Calculated properties

## tin–xenon neutral-atom pair in isolation, lowest electronic state found
scalar-relativistic r2SCAN results
splitting between the two lowest-energy electron configurations found (R = 1 Å): 0.96 eV
splitting between the two lowest-energy electron configurations found (R = 3 Å): 0.98 eV
splitting between the two lowest-energy electron configurations found (R = 3.25 Å): 0.62 eV

## magnesium–lanthanum neutral-atom pair in isolation, lowest electronic state found
scalar-relativistic r2SCAN results
splitting between the two lowest-energy electron configurations found (R = 1.3 Å): 0.29 eV
splitting between the two lowest-energy electron configurations found (R = 1.4 Å): 0.55 eV
splitting between the two lowest-energy electron configurations found (R = 1.5 Å): 0.28 eV
splitting between the two lowest-energy electron configurations found (R = 1.6 Å): 0.10 eV
splitting between the two lowest-energy electron configurations found (R = 1.8 Å): 0.04 eV
splitting between the two lowest-energy electron configurations found (R = 2 Å): 0.01 eV

## rubidium–barium neutral-atom pair in isolation, lowest electronic state found
scalar-relativistic r2SCAN results
splitting between the two lowest-energy electron configurations found (R = 0.35 Å): 0.58 eV
splitting between the two lowest-energy electron configurations found (R = 0.4 Å): 0.67 eV
splitting between the two lowest-energy electron configurations found (R = 0.5 Å): 0.09 eV
splitting between the two lowest-energy electron configurations found (R = 0.7 Å): 0.28 eV
splitting between the two lowest-energy electron configurations found (R = 1 Å): 0.78 eV
splitting between the two lowest-energy electron configurations found (R = 1.1 Å): 0.49 eV

## silicon–iridium neutral-atom pair in isolation, lowest electronic state found
scalar-relativistic r2SCAN results
splitting between the two lowest-energy electron configurations found (R = 0.25 Å): 0.34 eV
splitting between the two lowest-energy electron configurations found (R = 0.4 Å): 0.95 eV
splitting between the two lowest-energy electron configurations found (R = 0.45 Å): 0.82 eV
splitting between the two lowest-energy electron configurations found (R = 0.5 Å): 0.14 eV
splitting between the two lowest-energy electron configurations found (R = 0.9 Å): 0.21 eV
splitting between the two lowest-energy electron configurations found (R = 1 Å): 0.05 eV

## gallium–lutetium neutral-atom pair in isolation, lowest electronic state found
scalar-relativistic r2SCAN results
splitting between the two lowest-energy electron configurations found (R = 1.2 Å): 0.47 eV
splitting between the two lowest-energy electron configurations found (R = 1.3 Å): 0.35 eV
splitting between the two lowest-energy electron configurations found (R = 1.4 Å): 0.18 eV
splitting between the two lowest-energy electron configurations found (R = 1.5 Å): 0.01 eV
splitting between the two lowest-energy electron configurations found (R = 1.6 Å): 0.23 eV
splitting between the two lowest-energy electron configurations found (R = 1.8 Å): 0.23 eV

## bromine–thallium neutral-atom pair in isolation, lowest electronic state found
scalar-relativistic r2SCAN results
splitting between the two lowest-energy electron configurations found (R = 0.8 Å): 0.50 eV
splitting between the two lowest-energy electron configurations found (R = 0.9 Å): 0.98 eV

## sodium–cesium neutral-atom pair in isolation, lowest electronic state found
scalar-relativistic r2SCAN results
splitting between the two lowest-energy electron configurations found (R = 0.45 Å): 0.14 eV
splitting between the two lowest-energy electron configurations found (R = 0.5 Å): 0.74 eV
splitting between the two lowest-energy electron configurations found (R = 0.6 Å): 0.52 eV
splitting between the two lowest-energy electron configurations found (R = 0.7 Å): 0.57 eV
splitting between the two lowest-energy electron configurations found (R = 0.8 Å): 0.22 eV
splitting between the two lowest-energy electron configurations found (R = 0.9 Å): 0.16 eV

## calcium–copper neutral-atom pair in isolation, lowest electronic state found
scalar-relativistic r2SCAN results
splitting between the two lowest-energy electron configurations found (R = 2 Å): 0.76 eV

## an isolated pair of neutral Be and V atoms, lowest electronic state found
scalar-relativistic r2SCAN results
splitting between the two lowest-energy electron configurations found (R = 2 Å): 0.24 eV

## an isolated pair of neutral Pd and Te atoms, lowest electronic state found
scalar-relativistic r2SCAN results
splitting between the two lowest-energy electron configurations found (R = 0.35 Å): 0.01 eV
splitting between the two lowest-energy electron configurations found (R = 0.5 Å): 0.82 eV
splitting between the two lowest-energy electron configurations found (R = 0.6 Å): 0.92 eV
splitting between the two lowest-energy electron configurations found (R = 1.2 Å): 0.14 eV
splitting between the two lowest-energy electron configurations found (R = 1.3 Å): 0.24 eV
splitting between the two lowest-energy electron configurations found (R = 1.4 Å): 0.43 eV

## an isolated pair of neutral K and W atoms, lowest electronic state found
scalar-relativistic r2SCAN results
splitting between the two lowest-energy electron configurations found (R = 0.35 Å): 0.45 eV
splitting between the two lowest-energy electron configurations found (R = 0.6 Å): 0.23 eV
splitting between the two lowest-energy electron configurations found (R = 0.7 Å): 0.09 eV
splitting between the two lowest-energy electron configurations found (R = 0.9 Å): 0.56 eV
splitting between the two lowest-energy electron configurations found (R = 1 Å): 0.03 eV
splitting between the two lowest-energy electron configurations found (R = 1.1 Å): 0.07 eV

## lanthanum–mercury neutral-atom pair in isolation, lowest electronic state found
scalar-relativistic r2SCAN results
splitting between the two lowest-energy electron configurations found (R = 0.6 Å): 0.16 eV
splitting between the two lowest-energy electron configurations found (R = 0.7 Å): 0.42 eV
splitting between the two lowest-energy electron configurations found (R = 0.8 Å): 0.03 eV
splitting between the two lowest-energy electron configurations found (R = 0.9 Å): 0.07 eV
splitting between the two lowest-energy electron configurations found (R = 1 Å): 0.26 eV
splitting between the two lowest-energy electron configurations found (R = 1.1 Å): 0.18 eV

## xenon–barium neutral-atom pair in isolation, lowest electronic state found
scalar-relativistic r2SCAN results
splitting between the two lowest-energy electron configurations found (R = 3.5 Å): 0.40 eV
splitting between the two lowest-energy electron configurations found (R = 3.75 Å): 0.40 eV
splitting between the two lowest-energy electron configurations found (R = 4 Å): 0.41 eV
splitting between the two lowest-energy electron configurations found (R = 4.4 Å): 0.45 eV

## copper–niobium neutral-atom pair in isolation, lowest electronic state found
scalar-relativistic r2SCAN results
splitting between the two lowest-energy electron configurations found (R = 2 Å): 0.05 eV
splitting between the two lowest-energy electron configurations found (R = 2.2 Å): 0.03 eV

## an isolated pair of neutral V and Kr atoms, lowest electronic state found
scalar-relativistic r2SCAN results
splitting between the two lowest-energy electron configurations found (R = 0.6 Å): 0.79 eV
splitting between the two lowest-energy electron configurations found (R = 0.8 Å): 0.56 eV
splitting between the two lowest-energy electron configurations found (R = 1 Å): 0.59 eV
splitting between the two lowest-energy electron configurations found (R = 1.1 Å): 0.89 eV
splitting between the two lowest-energy electron configurations found (R = 1.2 Å): 0.06 eV
splitting between the two lowest-energy electron configurations found (R = 1.3 Å): 0.01 eV

## an isolated pair of neutral Rh and Re atoms, lowest electronic state found
scalar-relativistic r2SCAN results
splitting between the two lowest-energy electron configurations found (R = 0.4 Å): 0.90 eV
splitting between the two lowest-energy electron configurations found (R = 0.45 Å): 0.25 eV
splitting between the two lowest-energy electron configurations found (R = 0.5 Å): 0.61 eV
splitting between the two lowest-energy electron configurations found (R = 0.6 Å): 0.68 eV
splitting between the two lowest-energy electron configurations found (R = 0.8 Å): 0.10 eV
splitting between the two lowest-energy electron configurations found (R = 0.9 Å): 0.37 eV

## helium–yttrium neutral-atom pair in isolation, lowest electronic state found
scalar-relativistic r2SCAN results
splitting between the two lowest-energy electron configurations found (R = 1.3 Å): 0.19 eV
splitting between the two lowest-energy electron configurations found (R = 1.4 Å): 0.23 eV
splitting between the two lowest-energy electron configurations found (R = 1.5 Å): 0.27 eV
splitting between the two lowest-energy electron configurations found (R = 1.6 Å): 0.29 eV
splitting between the two lowest-energy electron configurations found (R = 1.8 Å): 0.35 eV
splitting between the two lowest-energy electron configurations found (R = 2 Å): 0.37 eV

## an isolated pair of neutral Te and Bi atoms, lowest electronic state found
scalar-relativistic r2SCAN results
splitting between the two lowest-energy electron configurations found (R = 0.45 Å): 0.63 eV
splitting between the two lowest-energy electron configurations found (R = 0.6 Å): 0.21 eV
splitting between the two lowest-energy electron configurations found (R = 0.7 Å): 0.22 eV
splitting between the two lowest-energy electron configurations found (R = 0.8 Å): 0.14 eV
splitting between the two lowest-energy electron configurations found (R = 0.9 Å): 0.25 eV
splitting between the two lowest-energy electron configurations found (R = 1 Å): 0.35 eV

## nickel–hafnium neutral-atom pair in isolation, lowest electronic state found
scalar-relativistic r2SCAN results
splitting between the two lowest-energy electron configurations found (R = 0.7 Å): 0.38 eV
splitting between the two lowest-energy electron configurations found (R = 0.8 Å): 0.57 eV
splitting between the two lowest-energy electron configurations found (R = 0.9 Å): 0.68 eV
splitting between the two lowest-energy electron configurations found (R = 1 Å): 0.64 eV
splitting between the two lowest-energy electron configurations found (R = 1.1 Å): 0.52 eV
splitting between the two lowest-energy electron configurations found (R = 1.2 Å): 0.35 eV

## yttrium–xenon neutral-atom pair in isolation, lowest electronic state found
scalar-relativistic r2SCAN results
splitting between the two lowest-energy electron configurations found (R = 2.4 Å): 0.14 eV
splitting between the two lowest-energy electron configurations found (R = 2.6 Å): 0.19 eV
splitting between the two lowest-energy electron configurations found (R = 2.8 Å): 0.21 eV
splitting between the two lowest-energy electron configurations found (R = 3 Å): 0.20 eV
splitting between the two lowest-energy electron configurations found (R = 3.25 Å): 0.18 eV
splitting between the two lowest-energy electron configurations found (R = 3.5 Å): 0.14 eV

## germanium–hafnium neutral-atom pair in isolation, lowest electronic state found
scalar-relativistic r2SCAN results
splitting between the two lowest-energy electron configurations found (R = 1.8 Å): 0.21 eV
splitting between the two lowest-energy electron configurations found (R = 2 Å): 0.38 eV
splitting between the two lowest-energy electron configurations found (R = 2.2 Å): 0.09 eV

## an isolated pair of neutral Lu and W atoms, lowest electronic state found
scalar-relativistic r2SCAN results
splitting between the two lowest-energy electron configurations found (R = 0.4 Å): 0.12 eV
splitting between the two lowest-energy electron configurations found (R = 0.45 Å): 0.37 eV
splitting between the two lowest-energy electron configurations found (R = 0.5 Å): 0.40 eV
splitting between the two lowest-energy electron configurations found (R = 0.8 Å): 0.37 eV
splitting between the two lowest-energy electron configurations found (R = 1.2 Å): 0.91 eV
splitting between the two lowest-energy electron configurations found (R = 1.3 Å): 0.14 eV

## gold–mercury neutral-atom pair in isolation, lowest electronic state found
scalar-relativistic r2SCAN results
splitting between the two lowest-energy electron configurations found (R = 1.5 Å): 0.49 eV

## sodium–barium neutral-atom pair in isolation, lowest electronic state found
scalar-relativistic r2SCAN results
splitting between the two lowest-energy electron configurations found (R = 0.5 Å): 0.15 eV
splitting between the two lowest-energy electron configurations found (R = 0.6 Å): 0.38 eV
splitting between the two lowest-energy electron configurations found (R = 0.7 Å): 0.06 eV
splitting between the two lowest-energy electron configurations found (R = 0.8 Å): 0.01 eV
splitting between the two lowest-energy electron configurations found (R = 0.9 Å): 0.07 eV
splitting between the two lowest-energy electron configurations found (R = 1 Å): 0.04 eV

## arsenic–mercury neutral-atom pair in isolation, lowest electronic state found
scalar-relativistic r2SCAN results
splitting between the two lowest-energy electron configurations found (R = 0.35 Å): 0.61 eV
splitting between the two lowest-energy electron configurations found (R = 0.45 Å): 0.57 eV
splitting between the two lowest-energy electron configurations found (R = 1 Å): 0.17 eV
splitting between the two lowest-energy electron configurations found (R = 1.8 Å): 0.97 eV
splitting between the two lowest-energy electron configurations found (R = 2 Å): 0.43 eV
splitting between the two lowest-energy electron configurations found (R = 2.2 Å): 0.02 eV

## helium–manganese neutral-atom pair in isolation, lowest electronic state found
scalar-relativistic r2SCAN results
splitting between the two lowest-energy electron configurations found (R = 1.5 Å): 0.58 eV
splitting between the two lowest-energy electron configurations found (R = 1.6 Å): 0.67 eV
splitting between the two lowest-energy electron configurations found (R = 1.8 Å): 0.84 eV

## hydrogen–vanadium neutral-atom pair in isolation, lowest electronic state found
scalar-relativistic r2SCAN results
splitting between the two lowest-energy electron configurations found (R = 0.15 Å): 0.75 eV
splitting between the two lowest-energy electron configurations found (R = 0.45 Å): 0.94 eV
splitting between the two lowest-energy electron configurations found (R = 0.5 Å): 0.84 eV
splitting between the two lowest-energy electron configurations found (R = 0.6 Å): 0.74 eV
splitting between the two lowest-energy electron configurations found (R = 0.7 Å): 0.83 eV
splitting between the two lowest-energy electron configurations found (R = 0.9 Å): 0.88 eV

## phosphorus–bismuth neutral-atom pair in isolation, lowest electronic state found
scalar-relativistic r2SCAN results
splitting between the two lowest-energy electron configurations found (R = 0.3 Å): 0.02 eV
splitting between the two lowest-energy electron configurations found (R = 0.35 Å): 0.54 eV
splitting between the two lowest-energy electron configurations found (R = 0.45 Å): 0.49 eV
splitting between the two lowest-energy electron configurations found (R = 0.5 Å): 0.09 eV
splitting between the two lowest-energy electron configurations found (R = 0.6 Å): 0.29 eV

## gallium–rhenium neutral-atom pair in isolation, lowest electronic state found
scalar-relativistic r2SCAN results
splitting between the two lowest-energy electron configurations found (R = 2.2 Å): 0.21 eV

## gallium–osmium neutral-atom pair in isolation, lowest electronic state found
scalar-relativistic r2SCAN results
splitting between the two lowest-energy electron configurations found (R = 1.6 Å): 0.42 eV
splitting between the two lowest-energy electron configurations found (R = 1.8 Å): 0.07 eV
splitting between the two lowest-energy electron configurations found (R = 2 Å): 0.18 eV
splitting between the two lowest-energy electron configurations found (R = 2.2 Å): 0.57 eV

## ruthenium–rhenium neutral-atom pair in isolation, lowest electronic state found
scalar-relativistic r2SCAN results
splitting between the two lowest-energy electron configurations found (R = 0.35 Å): 0.80 eV
splitting between the two lowest-energy electron configurations found (R = 0.4 Å): 0.08 eV
splitting between the two lowest-energy electron configurations found (R = 0.45 Å): 0.33 eV
splitting between the two lowest-energy electron configurations found (R = 0.5 Å): 0.91 eV
splitting between the two lowest-energy electron configurations found (R = 0.6 Å): 0.17 eV
splitting between the two lowest-energy electron configurations found (R = 0.7 Å): 0.73 eV

## potassium–antimony neutral-atom pair in isolation, lowest electronic state found
scalar-relativistic r2SCAN results
splitting between the two lowest-energy electron configurations found (R = 0.25 Å): 0.91 eV
splitting between the two lowest-energy electron configurations found (R = 0.3 Å): 0.61 eV
splitting between the two lowest-energy electron configurations found (R = 0.35 Å): 0.43 eV
splitting between the two lowest-energy electron configurations found (R = 0.4 Å): 0.64 eV
splitting between the two lowest-energy electron configurations found (R = 0.6 Å): 0.33 eV
splitting between the two lowest-energy electron configurations found (R = 0.8 Å): 0.90 eV